DFT results

At the TM level, Mg-site Cd in tetragonal Mg4CuGa (space group I422, no. 97) (1-in-16 replacement) (remark: doubtful: it includes the strain energy of another functional's geometry) shows a substitution energy E_sub of 0.0 eV.

At the r²SCAN+SOC level, Zr-site Hf (site 2 of 3) in triclinic Zr5N2 (space group P-1, no. 2) (1-in-20 replacement) (remark: doubtful: it includes the strain energy of another functional's geometry) shows a substitution energy E_sub of 0.0 eV.

At the DFT (PBEsol) level, Sb-site Si (next to 4 In) in orthorhombic In3Ga3As4Sb2 (space group Pmm2, no. 25) (1-in-4 replacement) shows a substitution energy E_sub of 0.7 eV.

At the hybrid DFT (HSE06) level, Se substituting for O (site 3 of 3) in La2ZnTiO6 (space group P21/c) (1 in 24) shows a substitution energy E_sub of 4.9 eV.

At the DFT (r2SCAN) level, In substituting for Ge (next to 1 Ge, 4 Si, 1 V and 4 W) in VW2Ge3Si3 (space group I4mm) (1 in 12) shows a substitution energy E_sub of 1.4 eV.

According to SevenNet-0 (machine-learned potential), Al-site Ir in 3R-copper aluminum dioxide (1-in-7 replacement) has a substitution energy E_sub of 6.9 eV.

According to MACE-MPA-0 (machine-learned potential), Al-site Sn in orthorhombic ZnGa8Al2 (space group Cmmm, no. 65) (1-in-6 replacement) (remark: doubtful: it relaxed to a cell whose proportions differ from the given one's by over 8%) has a substitution energy E_sub of 0.1 eV.

At the DFT (r2SCAN) level, Nb substituting for Ta (site 3 of 4) in Ta4MoSe10 (space group Cm) (1 in 12) (remark: doubtful: it includes the strain energy of another functional's geometry) shows a substitution energy E_sub of -0.2 eV.

According to DFT-LDA, Mg-site In (site 1 of 2) in beta-magnesium molybdate (1-in-4 replacement) (remark: doubtful: it includes the strain energy of another functional's geometry) has a substitution energy E_sub of 4.1 eV.

According to hybrid DFT (HSE06), Ru-site Ir (next to 4 Al, 6 Ru and 4 Ta) in tetragonal TaRu5Al4 (space group P4/mmm, no. 123) (1-in-20 replacement) has a substitution energy E_sub of -0.5 eV.

At the rSCAN level, Lu-site Sc in monoclinic lutetium vanadate (space group C2/c, no. 15) (1-in-4 replacement) (remark: doubtful: it includes the strain energy of another functional's geometry) shows a substitution energy E_sub of 0.8 eV.

At the hybrid DFT (HSE06) level, vanadium-site Mo in orthorhombic MgVO3 (space group Cmcm, no. 63) (1-in-6 replacement) (remark: doubtful: it includes the strain energy of another functional's geometry) shows a substitution energy E_sub of 3.4 eV.

According to DFT (r2SCAN), Pb substituting for Ca in BaCaS2 (space group P63/mmc) (1 in 8) has a substitution energy E_sub of 3.5 eV.

At the PET-MAD-S 1.6 (machine-learned potential) level, Na substituting for Cu (site 1 of 2) in famatinite Cu3SbS4 (space group I-42m) (1 in 12) shows a substitution energy E_sub of -1.2 eV.

According to hybrid DFT (HSE06), Br substituting for F (site 1 of 3) in SrMnF5 (space group C2/c) (1 in 20) (remark: not the ground state) has a substitution energy E_sub of 2.9 eV.

According to r²SCAN+rVV10, Ge-site W (site 2 of 3) in triclinic CaGe2O5 (1-in-12 replacement) has a substitution energy E_sub of 0.3 eV.